crystal, space group, case, theory, remark, formation energy with the Fermi level at midgap [eV]
CoSbS3, Pnma, "N(S) center, 4c site (0.28, 0.25, 0.21), most favorable growth conditions for this defect", r2SCAN with HSE06 band edges, -, 2.47
orthorhombic SrSnO3, Pnma, "F(O) center, 4c site (0.49, 0.25, 0.57), most favorable growth conditions for this defect", r2SCAN with HSE06 band edges, further charges may be stable, -0.37
BiB2O4F, P3_2, "Sn(Bi) center, Δμ at the growth limit of lowest defect ΔH_f", r2SCAN with HSE06 band edges, -, 0.98
SrLaAsSe, R3m, "V(La) center, Δμ at the growth limit of lowest defect ΔH_f", r2SCAN+rVV10 with HSE06 band edges, -, 3.20
P4ON6, Pnnm, "interstitial Li, in equilibrium with the phases into which the crystal would decompose", r2SCAN with HSE06 band edges, further charges may be stable, 1.52
CaBi6V4O20, P-1, "v(Bi) center, 2i site at (0.35, 0.13, 0.52), under the growth conditions most favorable for the defect", r2SCAN with HSE06 band edges, -, 1.72
KNaS, Pnma, "Sr(K) center, Δμ at the growth limit of lowest defect ΔH_f", r2SCAN with HSE06 band edges, further charges may be stable, -0.42
Ba3SnP3, P2_1/c, "C(P) center, crystallographic site 4e at (0.17, 0.13, 0.43), synthesis conditions most favoring the defect", r2SCAN+rVV10 with HSE06 band edges, -, 3.24